Calculated properties

formula	symmetry	case	functional	remark	result
ordered Sn1.5Ge0.5SiN4	No. 6	+1.5% biaxial strain parallel to (100), zero out-of-plane strain	DFT (PBEsol)	-	strain energy Es 5.862 meV atom⁻¹; half-trace of the in-plane stress tensor (compression negative) 4.776 GPa
2H-LiNbS2	-	-2.4% [11-20] uniaxial strain	CHGNet 0.3.0 (machine-learned potential)	-	strain energy Es 1.902 meV atom⁻¹; axial stress under uniaxial loading (tensile positive) -1.625 GPa
Pt3Sb	I4/mmm	+1.5% shear strain between [100] and [001]	DFT (PBE)	doubtful: the cell may not be fully relaxed	strain energy Es 0.518 meV atom⁻¹; shear stress 0.647 GPa
rock salt lead telluride	No. 225	-1.2% [001] uniaxial strain	DFT (PBE)	-	strain energy Es 1.883 meV atom⁻¹; axial stress under uniaxial loading (tensile positive) -1.417 GPa
wurtzite CdSe	P63mc	+2% uniaxial strain along [0001]	DFT (PBEsol)	-	strain energy Es 2.005 meV atom⁻¹; axial stress under uniaxial loading (tensile positive) 1.227 GPa
LaBiAl2O6	I-42m	-1.5% uniaxial strain along [001], other dimensions held	DFT (PBEsol)	-	strain energy Es 2.864 meV atom⁻¹; axial stress under uniaxial loading (tensile positive) -5.303 GPa
HfNTi	No. 31	+1.2% (010) biaxial strain	PET-OMAD-S (machine-learned potential)	-	strain energy Es 2.729 meV atom⁻¹; half-trace of the in-plane stress tensor (compression negative) 1.632 GPa
In2NP	No. 160	+2% (0001) biaxial strain	WC	-	strain energy Es 7.743 meV atom⁻¹; half-trace of the in-plane stress tensor (compression negative) 2.923 GPa
ordered Sb2S1.5Te1.5	No. 12	-2% (001) biaxial strain	PET-OMat-S+D3(BJ) (machine-learned potential)	-	strain energy Es 3.899 meV atom⁻¹; half-trace of the in-plane stress tensor (compression negative) -1.125 GPa
barium hexafluorostannate	No. 148	+1.5% (0001) biaxial strain	DFT (r2SCAN)	doubtful	strain energy Es 1.086 meV atom⁻¹; directionally averaged hole effective mass (harmonic mean) 7.847 m₀
MoSi6W2	No. 21	+2% (001) biaxial strain	DFT (PBEsol)	-	strain energy Es 13.53 meV atom⁻¹; half-trace of the in-plane stress tensor (compression negative) 7.908 GPa
1T-hafnium diselenide	-	+0.8% (0001) biaxial strain	PBE+D3(BJ)	-	strain energy Es 1.287 meV atom⁻¹; half-trace of the in-plane stress tensor (compression negative) 1.101 GPa
Ba2O6SnTi	No. 25	+1% (010) biaxial strain	PET-OMat-S (machine-learned potential)	-	strain energy Es 1.884 meV atom⁻¹; half-trace of the in-plane stress tensor (compression negative) 2.104 GPa
In3Ga3NAs5	Pm	-0.8% uniaxial strain along [001]	DFT-LDA	-	strain energy Es 0.559 meV atom⁻¹; axial stress under uniaxial loading (tensile positive) -0.996 GPa
selenium	No. 152	+4.5% [11-20]/[1-100] shear strain	PBE+D3(BJ)	-	strain energy Es 2.063 meV atom⁻¹; shear stress 0.593 GPa
ordered W0.5Mo0.5S0.75Se1.25	No. 156	-1% (0001) biaxial strain	MACE-MPA-0+D3(BJ) (machine-learned potential)	-	strain energy Es 3.197 meV atom⁻¹; half-trace of the in-plane stress tensor (compression negative) -2.675 GPa
Co3FeMnPd3	No. 10	+4.5% biaxial strain parallel to (010), zero out-of-plane strain	PET-OMat-S (machine-learned potential)	-	strain energy Es 45.31 meV atom⁻¹; half-trace of the in-plane stress tensor (compression negative) 11.21 GPa
marcasite-type FeSe2	Pnnm	+3% uniaxial strain along [001], other dimensions held	DFT (PBE)	doubtful	strain energy Es 10.06 meV atom⁻¹; axial stress under uniaxial loading (tensile positive) 6.423 GPa
CuCd2GaS4	I-42m	-1.2% biaxial strain in the (100) plane	DFT (PBE)	-	strain energy Es 1.391 meV atom⁻¹; half-trace of the in-plane stress tensor (compression negative) -0.834 GPa
B2Fe5Si	No. 140	-1.6% (001) biaxial strain	PET-OMat-S (machine-learned potential)	-	strain energy Es 5.211 meV atom⁻¹; half-trace of the in-plane stress tensor (compression negative) -5.430 GPa
ordered W0.5Mo0.5S2	No. 187	-2% [1-100] uniaxial strain	PBE+D3(BJ)	-	strain energy Es 5.411 meV atom⁻¹; axial stress under uniaxial loading (tensile positive) -4.883 GPa
Ge3Si	P3m1	+4.5% shear strain between [0001] and [11-20]	GFN1-xTB (tight binding)	-	strain energy Es 4.173 meV atom⁻¹; shear stress 1.255 GPa
ordered In0.5Ga0.5Te	No. 140	+3.6% (001) biaxial strain	DFT (r2SCAN)	-	strain energy Es 10.22 meV atom⁻¹; half-trace of the in-plane stress tensor (compression negative) 1.440 GPa
chromium diselenide	-	freestanding sheet, ΔL/L0 = +4% along the in-plane direction orthogonal to a shortest lattice vector, other dimensions clamped	SevenNet-l3i5 (machine-learned potential)	-	strain energy Es 6.816 meV atom⁻¹; uniaxial membrane stress (negative in compression) 1.508 N/m
SSeSn	No. 1	+0.5% (001) biaxial strain	PET-OMat-S+D3(BJ) (machine-learned potential)	-	strain energy Es 0.473 meV atom⁻¹; half-trace of the in-plane stress tensor (compression negative) 0.599 GPa
BaO6PbTi2	No. 25	-2% [001] uniaxial strain	SevenNet-0 (machine-learned potential)	doubtful: it relaxed to a cell whose proportions differ from the given one's by over 8%	strain energy Es 0.127 meV atom⁻¹; axial stress under uniaxial loading (tensile positive) -0.149 GPa
CVW	No. 31	-1.6% [100] uniaxial strain	MACE-MPA-0 (machine-learned potential)	-	strain energy Es 3.222 meV atom⁻¹; axial stress under uniaxial loading (tensile positive) -5.352 GPa
ordered Ba0.5Ca0.5TiO3	No. 123	+1.5% (110) biaxial strain	MACE-MPA-0 (machine-learned potential)	-	strain energy Es 6.034 meV atom⁻¹; half-trace of the in-plane stress tensor (compression negative) 5.048 GPa
CrFe2Hf	No. 123	-3.6% [001] uniaxial strain	PET-MAD-S 1.6 (machine-learned potential)	-	strain energy Es 14.62 meV atom⁻¹; axial stress under uniaxial loading (tensile positive) -9.149 GPa
HfSSe	No. 164	+3% (0001) biaxial strain	PET-MAD-S 1.6+D3(BJ) (machine-learned potential)	-	strain energy Es 18.68 meV atom⁻¹; half-trace of the in-plane stress tensor (compression negative) 4.038 GPa
BInSb2	No. 115	-2% (001) biaxial strain	PET-OMAD-S (machine-learned potential)	-	strain energy Es 4.640 meV atom⁻¹; half-trace of the in-plane stress tensor (compression negative) -1.538 GPa
NaCl-type lanthanum phosphide	-	-3% (001) biaxial strain	PBE+D3(BJ)	-	strain energy Es 34.31 meV atom⁻¹; half-trace of the in-plane stress tensor (compression negative) -7.282 GPa